DFT results

Compound & Space group & Case & Theory & Result \\
\hline
ZrRhCuSi2 & I-4m2 & - & r²SCAN+SOC & calculated E_gap 0.0 eV \\
Cu6MgSc5 & Immm & - & PET-OMat-S (machine-learned potential) & cell volume per atom 17 A^3/atom \\
AlSnV6 & Pm-3 & point defect Si_Al, 1-in-4 replacement & DFT (r2SCAN) & density of states N(E) averaged over approximately E_F ± 0.4 eV 1.281 states/eV per atom \\
W2Mo4AlGa & Pmmm & - & DFT (r2SCAN) & mean interatomic distance between gallium and its 12 nearest neighbouring atoms 2.768 Å \\